Computed values

| formula | symmetry | case | functional | remark | density of electronic states g(E) within roughly 0.4 eV on either side of the Fermi level [states/eV per atom] |
|---|---|---|---|---|---|
| NbRh | Pmma | Ti substituting for Nb (site 2 of 2), 1 in 12 | HSE06 hybrid DFT | doubtful: the cells may differ in a second way, such as a distortion that only some of them made, so their differences needn't come from the stated change | 0.449 |